DFT results

We ran r2SCAN on Ga1 Hf1 O5 Sc1 in Pm and found that its volume is 12.7 Å³ per atom.

We ran r2SCAN on C5 Fe1 Ti4 in I4/m and found that its volume is 9.8 Å³ per atom.